DFT results

compound & space group & theory & result & measured \\
\hline
rock-salt InAs & Fm-3m & DFT-HSE06 & calculated band gap E$_{g}$ 0.00 eV & InAs (phase not stated): band gap 0.36 eV (direct, approximate value) \\
TaMoFe & P4/nmm & DFT-r2SCAN & ρλ product along the least favorable axis 36.3 ×10⁻¹⁶ Ω m² & - \\
monoclinic Sr$_{2}$GeSi$_{2}$ & C2/m, No. 12 & DFT-r2SCAN & ΔH$_{f}$ -0.45 eV per atom & - \\
cubic platinum silver antimonide Pt$_{6}$AgSb & Fm$\bar{3}$m, No. 225 & DFT-r2SCAN & ε$_{2}$^inter(3 eV) 18; ε$_{2}$^inter(5 eV) 7.1 & - \\